Calculated properties

At the r²SCAN level, gadolinium incorporated on the strontium sublattice in Aurivillius-phase SrBi2Ta2O9 in Cmc21, #36 shows a Bader charge of the Gd atom (defect charge +1) of 2.24 e.